crystal & space group & method & remark & result & lab value \\
\hline
Y$_2$PdAs$_2$ & P6$_3$mc & HSE06 & doubtful: it includes the strain energy of another functional's geometry & ΔH$_f$ -1.57 eV per atom & - \\
Cu$_2$O (dicopper oxide) & Cmcm & HSE06 & - & calculated energy band gap 2.00 eV & Cu2O (cuprite, Pn-3m): band gap 2.2 eV \\